Formula, System, Theory, Remark, "H(298 K) − ΣH(free reactants, 298 K) [kJ/mol]"
reactant complex of the gas-phase ligand exchange Al(CH3CH(CH3)O)(CH3)2 + AlCl3 → Al(CH3)2Cl + Al(CH3CH(CH3)O)Cl2, spin singlet, PBE0-D3(BJ)//ωB97X-D3(BJ), not checked against measurements, -124.1
the reactant complex of the gas-phase reaction MoH2Cp2 + Si(OH)(NH2)3 → MoH2(OSi(NH2)3)Cp + CpH, singlet; second reactant: a molecular model of a silanol on nitride; surface modeled: silicon nitride, r2SCAN-D4//ωB97X-D3(BJ), not checked against measurements, -36.4
product complex of the gas-phase protolysis MoCp(CO)2(NO) + HCl → MoCl(CO)2(NO) + CpH, spin singlet, PBE0-D3(BJ)//ωB97X-D3(BJ), not checked against measurements, 14.2
product complex of the gas-phase reaction Al(CH3CH(CH3)O)(CH3)2 + HOSiH2OSiH2OH → Al(OSiH2OSiH2OH)(CH3)2 + CH3CH(CH3)OH, singlet; path: proton relay through the neighboring OH; second reactant: a molecular model of a pair of neighbouring silanols; surface modeled: silica, ωB97M-V//ωB97X-D3(BJ), not checked against measurements, -158.9
the reactant complex of the gas-phase protolysis Ir(acac)(cod) + HI → Ir(cod)I + Hacac, "singlet; Hacac: acetylacetone (enol), acac: acetylacetonate, cod: 1,5-cyclooctadiene", ωB97M-V//ωB97X-D3(BJ), not checked against measurements, -39.6
gas-phase CrO2Cl2 + AlH3 ligand-exchange product complex before dissociation into CrH(O)2Cl and AlH2Cl, spin singlet, r2SCAN-D4//ωB97X-D3(BJ), not checked against measurements, -192.0
reactant complex of the gas-phase ligand exchange TiCpCl3 + AlH3 → TiHCpCl2 + AlH2Cl, spin singlet, ωB97M-V//ωB97X-D3(BJ), not checked against measurements, -49.5
WF5···SiH3F product complex formed by gas-phase abstraction from WF6 by SiH3, multiplicity: doublet, PW6B95-D3(BJ)//ωB97X-D3(BJ), not checked against measurements; strong spin-orbit coupling is left out, -182.8
reactant complex of the gas-phase reaction Zr(N(CH3)2)4 + SiH3NHSiH3 → Zr(N(SiH3)2)(N(CH3)2)3 + HN(CH3)2, singlet; second reactant: a molecular model of an imide bridge; surface modeled: silicon nitride, PBE0-D3(BJ)//ωB97X-D3(BJ), not checked against measurements, -41.1
intermediate of the gas-phase reaction Mo(MeCp)(CO)2(NO) + Si(NH2)4 → Mo(NH2)(CO)2(NO) + Si(NH2)3(cyclo[C(CH3)CHCHCHCH]), "singlet, with both the old and the new bonds; second reactant: a molecular model of an amino group; surface modeled: silicon nitride", r2SCAN-D4//ωB97X-D3(BJ), not checked against measurements, 118.4
reactant-complex minimum on the gas-phase potential energy surface for HfI4 + Si(NH2)3 → HfI3 + SiI(NH2)3, "doublet; second reactant: a molecular model of a K centre, which is a threefold Si with an unpaired electron; surface modeled: silicon nitride", r2SCAN-D4//ωB97X-D3(BJ), not checked against measurements; strong spin-orbit coupling is left out, -131.8
the reactant complex of the gas-phase reaction HfCpCl3 + SiH3OH → Hf(OSiH3)CpCl2 + HCl, "singlet; second reactant: a molecular model of a lone silanol, in its smallest model; surface modeled: silica", r2SCAN-D4//ωB97X-D3(BJ), not checked against measurements, -41.0
ScBr3···SiH3 pre-reaction complex for gas-phase abstraction leading to ScBr2 + SiH3Br, multiplicity: doublet, ωB97M-V//ωB97X-D3(BJ), not checked against measurements, -47.7
intermediate species in the vapor-phase ligand exchange of ScCl3 with Al(CH3)3 producing Sc(CH3)Cl2 and Al(CH3)2Cl, "singlet state, after bond formation but before bond cleavage", r2SCAN-D4//ωB97X-D3(BJ), not checked against measurements, -146.5
reactant adduct in the vapor-phase ligand-exchange step NbBr5 + Al(CH3)3 → Nb(CH3)Br4 + Al(CH3)2Br, spin singlet, PBE0-D3(BJ)//ωB97X-D3(BJ), not checked against measurements, -30.5
reactant complex of the gas-phase reaction Ru(cyclo[CHCHCHCHN])(EtCp) + Si(NH2)4 → Ru(EtCp)(NH2) + Si(NH2)3(cyclo[NCHCHCHCH]), singlet; second reactant: a molecular model of an amino group; surface modeled: silicon nitride, PW6B95-D3(BJ)//ωB97X-D3(BJ), not checked against measurements, -26.9